p(2×2) asymmetric-dimer structure of clean Si0.5Ge0.5(100), reaction SiH4 → SiH3* + H*, 1.22 nm² supercell by optB88-vdW//r2SCAN+rVV10 (remark: r2SCAN+rVV10 missed its lab check on barriers; a lower path may exist; one random arrangement of the alloy) -> ΔE‡ (from the adsorbed state) 0.51 eV, TS energy relative to separated reactants 0.13 eV
Si(OEt)4 adsorbed on bare amorphous InGaZnO4, coverage 0.86 per nm², reacted: split into SiC6H15O3 (on O and Zn) and C2H5O (on Zn), 1 Si-O bond opened by r2SCAN+rVV10 (remark: not checked against measurements; one small patch, and a learned potential made the glass; other products may be lower) -> reactive adsorption energy relative to the gas-phase molecule (negative = exothermic) -3.16 eV
bare (010) surface of β-Ga2O3, top Ga atom (originally bonded to 3 O) carrying 3 Cl and 1 TMEDA (the surface has 3 H on its O atoms; TMEDA = tetramethylethylenediamine), 1.37 nm² surface cell by r2SCAN+rVV10 (remark: a state may be metastable; the surface is metastable, as it has a lower form) -> net Bader charge on the Ga atom 1.75 e, total Bader charge on the ligands -1.64 e, outward displacement of the Ga atom 2.39 angstrom, shortest Ga–surface bond length 1.90 angstrom, number of unbroken bonds between the Ga atom and the surface 1
ZrNi4Zn (F-43m), r2SCAN structure by LAK -> areal ballistic conductance for transport normal to the (001) plane 0.469 ×10¹⁵ S/m², areal ballistic conductance for transport normal to the (110) plane 0.486 ×10¹⁵ S/m², areal ballistic conductance for transport normal to the (111) plane 0.491 ×10¹⁵ S/m²
a free-standing (111) film of 5 cation layers cut from rhombohedral (R3) HfO2, indexed on a 5.1 × 5.1 × 5.1 Å cell, with 1 × (OH⁻ added on the positive face and H⁺ added on the negative face) per 44 Å² cell, faces named by its polarization as cut by one-shot HSE06 on r2SCAN+rVV10 orbitals and geometries (remark: not checked against measurements; the film left that phase as it relaxed, and what it became depends on the search) -> slab energy in excess of the bulk crystal and free H2O at 0 K, divided by the total area of both surfaces 0.504 J/m², formation energy relative to monoclinic P21/c bulk and gas-phase H2O at 0 K 349.6 meV per cation
gaseous BCl3(NMe3)⁻, doublet, in loosely held pieces, anion of: trichloro(trimethylamine)boron by ωB97X-D3(BJ) (remark: the ion is at best metastable) -> net Hirshfeld charge on the B atom -0.12 e, net charge on each Cl atom from Hirshfeld population analysis -0.26 e, spin population (Hirshfeld) of the boron atom 0.67, Hirshfeld ρs per Cl atom 0.11
amorphous In-Ga-Zn-O (In:Ga:Zn = 1:3:2), O atom (neighbours Ga at 1.85 Å (which has 4 O), Ga at 1.88 Å (4 O), In at 2.12 Å (5 O); 2.57 Å from the defect) at an O vacancy (charge 0; the missing O was bonded to 1 In, 1 Ga and 1 Zn; nearest metals Zn at 1.5 Å, Ga at 1.6 Å, In at 2.5 Å, Ga at 3.1 Å and Ga at 3.1 Å) by HSE06 ΔSCF on r2SCAN geometries (remark: not checked against measurements; a learned potential made the glass) -> O 1s core-level shift (CLS) from the mean O binding energy in the pristine film 0.65 eV
Co(0001) at full monolayer H* coverage on fcc sites, reaction H2 → H* + H*, 0.84 nm² supercell by optB88-vdW//r2SCAN+rVV10 (remark: r2SCAN+rVV10 missed its lab check on barriers) -> ΔE‡ (from the adsorbed state) 1.50 eV, TS energy relative to separated reactants 1.44 eV
3R-molybdenum disulfide, arsenic interstitial (As(i)) by HSE06 hybrid DFT (remark: a lower state may be missing; a further charge may be stable; this method missed its lab check) -> lowest stable defect charge state -1 e
α-quartz silica (P3221), magnesium-carbon pair (Mg(Si)–C(Si)), charge -2, C1 symmetry, local vibrational mode: the 2nd highest of 4, mostly of atoms other than the defect's C, in a phonon gap by RPBE at r2SCAN's lattice (remark: its lab check passed, but had no case like this) -> ω_harm 942 cm^-1
*H2O → *OH + *H on Ru(10-15) predosed with oxygen to 13.3 atoms nm⁻², surface cell area 1.35 nm² by harmonic transition-state theory on RPBE//rev-vdW-DF2 (remark: the layer rearranges into a higher form than its reference, and a lower one may exist; the barrier may be too high, as the path starts above the reactants' lowest state; the search may have missed a lower arrangement of the layer; the reactant is unbound in this method, so this means little) -> log10(kf/s⁻¹) at 200 °C -3.1, log10(kf/s⁻¹) at 300 °C -0.3, log10(kf/s⁻¹) at 400 °C 1.7
pseudomorphic Cu/ZrN(100) with a clean substrate surface by RPBE (remark: the same calculation in r2SCAN+rVV10 missed its lab check on wetting) -> ΔEf (ML 1) per atom vs. unstrained bulk metal, negative for wetting 0.98 eV, energy per atom to add ML 2, referenced to strain-free bulk metal -0.40 eV, energy per atom to add ML 3, referenced to strain-free bulk metal 0.19 eV, Δγ for the first monolayer, bulk-metal reference 1.50 J/m², cohesive energy per atom of the first monolayer on the substrate, including film–substrate bonding, vs. free atoms (positive = bound) 2.06 eV
the reaction Rh(acac)(CO)2* → Rh(CH3C(O)CHC(CH2)O)(CO)2* + H* on Rh(111) precovered with 23.5 B per nm², 1.57 nm² cell, acac: acetylacetonate by harmonic transition-state theory on optB88-vdW//rev-vdW-DF2 (remark: the same calculation in rev-vdW-DF2 missed its lab check on clean surfaces' barriers; the layer has a lower arrangement that the search missed; the barrier may be too high, as the path starts above the reactants' lowest state; the surface itself rearranges; the search may have missed a lower arrangement of the layer; may be too fast, as any rise to the separated fragments isn't counted) -> base-10 logarithm of the reactive sticking coefficient at 300 °C 0.0
dissociation of gaseous LuO into Lu and O atoms by ωB97M-V//ωB97X-D3(BJ) (remark: not checked against measurements; includes a large, rough spin-orbit shift; an atom's spin-orbit lowering may be too small) -> bond dissociation energy (BDE) at 0 K 6.50 eV
hydrolysis of the Si–C bond in Si(OH)F2-CH2SiH3 (a cluster model of SiC or SiCO) by water in aqueous solution, in neat water with 3 additional explicit waters, associative route by ωB97M-V/C-PCM//B3LYP-D4 (remark: this method missed its lab check; in ωB97M-V/SMD it lies below a neighboring minimum, so is no barrier from that side) -> Gibbs free energy of the first transition state (Si-O bond formation) relative to the separated reactants at 25 °C 35.4 kJ mol⁻¹
amorphous Al2O3 with 7.2 OH per nm², (dimethylamino)dimethyl(octyl)silane adsorbed, 2.22 nm² cell by r2SCAN+rVV10 (remark: not checked against measurements; crowded by its periodic images; one patch of a glass that a learned potential made; the slab has a lower form) -> E_ads of the molecule (negative = bound) -1.76 eV
tetragonal Re2Al (I4/mmm), carbon interstitial (C(i)) by r2SCAN meta-GGA (remark: not checked against measurements) -> formation energy relative to the most stable C site in the extreme Re-rich limit, where a native defect has zero formation energy 0.00 eV, formation energy relative to the most stable C site in the extreme Al-rich limit, where a native defect has zero formation energy 0.00 eV, ΔEf relative to the most stable C site (midpoint chemical potentials) 0.00 eV
diamond cubic Si (Fd-3m), C on Si's site next to Pt on Si's site, charge -1, spin 1/2, about Cs symmetry, nucleus: Si with 3 Si at 2.37 Å and 1 Pt at 2.40 Å, 2.4 Å from the atom with the most spin by HSE06 hybrid DFT (remark: rough, as it's sensitive to the k-mesh; the isotropic part lacks core polarization) -> ²⁹Si principal hyperfine coupling constant (smallest in magnitude) -182 MHz, intermediate-magnitude principal value of the ²⁹Si hyperfine tensor -183 MHz, ²⁹Si principal hyperfine coupling constant of largest magnitude -240 MHz
gas-phase reaction GeH3(NEt2) → GeH4 + EtN=CHMe by transition-state theory on PBE0-D3(BJ) (remark: not checked against measurements) -> decadic logarithm of k∞ in s⁻¹ at a temperature of 200 °C -19.9, decadic logarithm of k∞ in s⁻¹ at a temperature of 300 °C -14.0, decadic logarithm of k∞ in s⁻¹ at a temperature of 400 °C -9.9
cubic ordered Mg0.5Cd0.5Ag (Fm-3m) by RPBE + Boltzmann transport (remark: the same calculation in r2SCAN missed its lab check) -> intrinsic (phonon-limited) resistivity ρ at 295 K 5.30 μΩ·cm, intrinsic (phonon-limited) resistivity ρ at 373 K 6.75 μΩ·cm, intrinsic (phonon-limited) resistivity ρ at 673 K 12.3 μΩ·cm
a shorted capacitor of tetragonal (P4mm) PbTiO3 (001) between Ag(001) electrodes, 17 cation planes thick, ending in PbO, fcc Ag strained to fit the film, abrupt single-domain model, planes counted from the interface that the polarization points away from by r2SCAN+rVV10 (remark: not checked against measurements; the electrode is strained by up to 5.0%) -> cation–anion polar displacement along the film normal in cation plane 1 0.32 angstrom, cation–anion polar displacement along the film normal in cation plane 2 0.17 angstrom, cation–anion polar displacement along the film normal in cation plane 3 0.31 angstrom, cation–anion polar displacement along the film normal in cation plane 4 0.22 angstrom, cation–anion polar displacement along the film normal in cation plane 5 0.29 angstrom, cation–anion polar displacement along the film normal in cation plane 6 0.23 angstrom
reaction of AlF3 with HI to form AlF2I and HF in the gas phase by transition-state theory with Eckart tunneling on PW6B95-D3(BJ)//ωB97X-D3(BJ) (remark: the same calculation in ωB97M-V missed its lab check on rates; overstated, as the saddle lies below the reactants) -> log10 rate constant (cm3 molecule-1 s-1, 100 °C, high-P limit) -13.8, log10 rate constant (cm3 molecule-1 s-1, 200 °C, high-P limit) -12.8, log10 rate constant (cm3 molecule-1 s-1, 300 °C, high-P limit) -12.4, log10 rate constant (cm3 molecule-1 s-1, 400 °C, high-P limit) -12.3
gas-phase ion-pair formation e⁻ + RhCp(CO)(CNMe) → RhCp(CO)⁺ + CNMe⁻ (as loosely held pieces) + e⁻, CNMe: methyl isocyanide by ωB97M-V//ωB97X-D3(BJ) (remark: not checked against measurements; far from the other functionals) -> 0 K thermochemical threshold energy 9.17 eV
single gas-phase pair of neutral As and Xe atoms, ΔE = E_pair − ΣE_atom, lowest electronic state identified by scalar-relativistic PBE0 (remark: not checked against measurements) -> interaction potential at an internuclear distance of 3.5 Å 0.080 eV, interaction potential at an internuclear distance of 3.75 Å 0.029 eV